r²SCAN gives NaBiS2 (P4/mmm) (at 2 GPa) a volume per atom of 22 Å³ per atom.

GGA-PBEsol gives HfPt6Si6 (P6/mmm) (at 10 GPa) a volume per atom of 15 Å³ per atom.